First-principles data

Crystal  Space group  Case  Method  Remark  Result
Cr1 I1 Se1  Pmmn  two-dimensional structure, 1 layer  HLE17  -  largest single-site spin moment (m_max) 3.597 μ_B
Au1 Pd3 Sr4 Zn4  Pm  -  LDA  -  theoretical VBM–CBM gap 0.00 eV
CdHg2Te3  F222  (110) surface, 7.5 Å film  HSE06  -  theoretical VBM–CBM gap 0.00 eV
Pt4 Rh3 Ru2  C2/m  (100) slab, 10.9 Å film  optB88-vdW  -  vacuum work function 5.40 eV
Hf1 Ir2 Zn1  Fm-3m  point defect Li_Zn, 1 in 8  PBEsol  doubtful  average DOS within approximately ±0.4 eV of the Fermi level 0.190 states/eV per atom
ziesite (Cu2V2O7)  -  -  r2SCAN  not the ground state  Debye temperature Θ_D from the average sound velocity 395.1 K
CoPt2Ni3  Cm  -  r2SCAN+rVV10  doubtful: it includes the strain energy of another functional's geometry  E_form -0.07 eV atom⁻¹
Ge1 Ni1 Ti1  P4/nmm  neutral point defect V_Ni, 24-atom cell, from the pure elements  LDA  -  formation energy 1.59 eV
HfCu2Si2  I4/mmm  Pb substituting for Si, 1 in 10  HSE12s  -  average DOS within approximately ±0.4 eV of the Fermi level 0.251 states/eV per atom
LuPO4  I41/a  (001) surface, 5.5 Å film  r2SCAN+rVV10  -  surface energy γ 1.09 J m-2
V2WFe  Fm-3m  (110) surface, 8.3 Å film  HSE06  -  theoretical VBM–CBM gap 0.00 eV
Co2 Zn1 Zr1  P4/mmm  point defect Mg_Zn, 1 in 8  HISS  -  average DOS within approximately ±0.4 eV of the Fermi level 0.168 states/eV per atom